DFT results

Formula, Symmetry, Method, Remark, Result
Na₃MgC₂O₆Cl, "Fd3̄, #203", DFT (r2SCAN), -, mean on-site force constant Φ_ii of Na 47 N/m; mean on-site force constant Φ_ii of Mg 172 N/m; mean on-site force constant Φ_ii of C 918 N/m; mean on-site force constant Φ_ii of O 403 N/m; mean on-site force constant Φ_ii of Cl 37 N/m
huntite-type erbium ferroborate, "R32, #155", r²SCAN+U, has imaginary modes, minimum phonon frequency (negative if imaginary) -30 cm-1; phonon cut-off frequency ν_max 1415 cm-1; highest LO phonon frequency at Γ 1401 cm-1